Computed values

formula; symmetry; case; method; result
ZrSSe; P3m1; -; PBE+D3(BJ); "elastic constant C33 47.42 GPa; elastic constant C44 13.59 GPa"
MoSeTe; P-6m2; -; PBE+D3(BJ); "elastic constant C33 68.94 GPa; elastic constant C44 26.57 GPa; hole mass (harmonic mean over directions) 0.786 m_e"
CuAu-ordered Ga2PAs; -; -; DFT-PBE; "elastic constant C33 112.1 GPa; elastic constant C44 57.29 GPa; Poisson's ratio (Hill average) 0.227; Vickers hardness (empirical estimate) 6.933 GPa; longitudinal speed of sound in a polycrystal 5.325 km/s; transverse speed of sound in a polycrystal 3.166 km/s"
tetragonal sodium lanthanum titanium oxide NaLaTi2O6; P4/mmm; -; DFT-PBEsol; "elastic constant C33 342.2 GPa; elastic constant C44 85.32 GPa; Poisson's ratio (Hill average) 0.280; longitudinal speed of sound in a polycrystal 7.997 km/s; transverse speed of sound in a polycrystal 4.421 km/s; elastic Debye temperature 649.0 K"
trigonal Al3As2Sb; P3m1; -; DFT-PBEsol; "elastic constant C33 126.9 GPa; elastic constant C44 30.40 GPa; hole mass (harmonic mean over directions) 0.227 m_e"
hexagonal NbSiC2; P63mc; -; DFT-PBEsol; "elastic constant C33 335.4 GPa; elastic constant C44 63.22 GPa"
hexagonal scandium yttrium aluminum oxide ScY2AlO6; P-6m2; on the lattice of ScIn2AlO6; DFT-PBE; "elastic constant C33 280.6 GPa; elastic constant C44 92.16 GPa; Poisson's ratio (Hill average) 0.326; longitudinal speed of sound in a polycrystal 8.031 km/s; transverse speed of sound in a polycrystal 4.080 km/s; elastic Debye temperature 590.8 K"
trigonal Ru-Ni-Al compound RuNi2Al6; P-3m1; -; DFT (LDA); "elastic constant C33 189.5 GPa; elastic constant C44 50.01 GPa; Poisson's ratio (Hill average) 0.325; longitudinal speed of sound in a polycrystal 6.405 km/s; transverse speed of sound in a polycrystal 3.263 km/s; elastic Debye temperature 440.2 K"